Calculated properties

r²SCAN+rVV10 run on OsTm4PrTe4 (Cm, monoclinic) (remark: 4f moments left out; the magnetic order is undecided) finished: net spin moment = 0.1 Bohr magnetons per atom